First-principles data

We ran LAK on In4GaP5 (space group Imm2) (-2.4% uniaxial strain along [001]) and found that its CBM effective mass is 0.13 m_0.

When Al7PAs5Sb (space group R3m) is calculated with TPSS, the CBM effective mass is 0.33 m_0.